First-principles data

- Br adsorbed on clean Pd(111), coverage 15.3 nm⁻², reaction HBr(g) → Br(surface) + 1/2 H2(g), 0.79 nm² surface cell: r2SCAN+rVV10 (remark: this method missed its lab check; a rebuilt layer, which a real surface needn't reach; its electronic state is in doubt; r2SCAN+rVV10's magnetism here may be an artefact) mean ΔE_rxn from zero up to this coverage -0.62 eV
- Pt(111) slab with adsorbed atomic Si: RPBE//rev-vdW-DF2 (remark: the same calculation in rev-vdW-DF2 missed its lab check) reaction energy of formation from gaseous SiH4 and gaseous H2 -1.42 eV